Crystal & Case & Theory & Remark & Energy of mixing from WTe2 and WS2 as such sheets [meV/atom] \\
\hline
W4Te3S5 & free-standing 2D crystal & DFT (LDA) & doubtful: it includes the strain energy of another functional's geometry & -33.88 \\